With PBEsol on HSE06 geometries, we obtain for the (Al_Si + N_O) complex in low quartz (SiO2) (charge 0, spin 1, about C1 symmetry, nucleus: O with 2 Si at 1.59 to 1.63 Å, 2.72 Å from the atom with the most spin) a Fermi contact hyperfine coupling a_iso of ¹⁷O of -2.71 MHz, a ¹⁷O anisotropic HFCC A_aniso (A∥ = A_iso + 2A_aniso) of -1.36 MHz, a CQ(¹⁷O) of -4.74 MHz and a net spin within the atom's Voronoi cell of 0.020 electrons.
Calculations on N_O in rutile SnO2 [P4_2/mnm] (charge +2, spin 1/2, about C1 symmetry, nucleus: O with 1 N at 1.40 Å and 3 Sn at 2.20 to 2.44 Å, 1.4 Å from the atom with the most spin) with r²SCAN on HSE06 geometries (remark: this charge is never the stable one; in a test radical the isotropic part was over 25% off the all-electron value) yield a Fermi contact hyperfine coupling a_iso of ¹⁷O of -20.2 MHz and a ¹⁷O anisotropic HFCC A_aniso (A∥ = A_iso + 2A_aniso) of -18.9 MHz.
With PBEsol on HSE06 geometries, we obtain for v_O in theta-Al2O3 (charge +1, spin 1/2, on the O site with 3 Al at a mean 1.83 Å, about Cs symmetry, nucleus: O with 3 Al at 1.75 to 1.89 Å, 3.18 Å from the atom with the most spin, mean of 2 alike) (remark: this charge is never the stable one) a Fermi contact hyperfine coupling a_iso of ¹⁷O of -10.6 MHz, a ¹⁷O anisotropic HFCC A_aniso (A∥ = A_iso + 2A_aniso) of -2.31 MHz, a CQ(¹⁷O) of 2.50 MHz and a net spin within the atom's Voronoi cell of 0.027 electrons.
Calculations on Zn on Ga's site in InGaZnO4 [P2/m] (Ga and Zn ordered in rows, charge 0, spin 1/2, about Cs symmetry, nucleus: O with 1 Ga at 1.94 Å and 3 In at 2.21 to 2.25 Å, 2.73 Å from the atom with the most spin) with DD-PBE0 on HSE06 geometries yield a Fermi contact hyperfine coupling a_iso of ¹⁷O of -1.43 MHz, a ¹⁷O anisotropic HFCC A_aniso (A∥ = A_iso + 2A_aniso) of -5.23 MHz, a CQ(¹⁷O) of -1.74 MHz and a net spin within the atom's Voronoi cell of 0.027 electrons.
With r²SCAN on HSE06 geometries, we obtain for v_O in hexagonal GeO2 (charge +1, spin 1/2, about C1 symmetry, nucleus: O with 2 Ge at 1.74 to 1.77 Å, 1.77 Å from the atom with the most spin, the higher in isotropic coupling's size of 2 such) (remark: this charge is never the stable one; in a test radical the isotropic part was over 25% off the all-electron value) a Fermi contact hyperfine coupling a_iso of ¹⁷O of -110 MHz and a ¹⁷O anisotropic HFCC A_aniso (A∥ = A_iso + 2A_aniso) of -12.6 MHz.
Calculations on Sb_Zr in m-ZrO2 (charge 0, spin 1/2, about C1 symmetry, nucleus: O with 1 Sb at 2.01 Å and 2 Zr at 2.07 to 2.17 Å, 2.01 Å from the atom with the most spin) with PBEsol on HSE06 geometries (remark: this charge is never the stable one) yield a Fermi contact hyperfine coupling a_iso of ¹⁷O of -39.6 MHz, a ¹⁷O anisotropic HFCC A_aniso (A∥ = A_iso + 2A_aniso) of -11.8 MHz, a CQ(¹⁷O) of -3.63 MHz and a net spin within the atom's Voronoi cell of 0.073 electrons.
With PBEsol on HSE06 geometries, we obtain for Ru_Zn in wurtzite ZnO (charge +1, spin 5/2, about C3v symmetry, nucleus: O with 3 Zn at 2.02 Å and 1 Ru at 2.05 Å, 2.05 Å from the atom with the most spin, mean of 4 alike) a Fermi contact hyperfine coupling a_iso of ¹⁷O of -13.7 MHz, a ¹⁷O anisotropic HFCC A_aniso (A∥ = A_iso + 2A_aniso) of -1.72 MHz, a CQ(¹⁷O) of -0.11 MHz and a net spin within the atom's Voronoi cell of 0.297 electrons.
Calculations on the (Si_Ga + O_i) complex in beta-Ga2O3 (charge 0, spin 1/2, on the Ga site with 4 O at a mean 1.84 Å, about C1 symmetry, nucleus: O with 3 Ga at 1.84 to 1.93 Å, 2.18 Å from the atom with the most spin) with r²SCAN on HSE06 geometries (remark: this charge is never the stable one; in a test radical the isotropic part was over 25% off the all-electron value) yield a Fermi contact hyperfine coupling a_iso of ¹⁷O of -40.6 MHz and a ¹⁷O anisotropic HFCC A_aniso (A∥ = A_iso + 2A_aniso) of -22.1 MHz.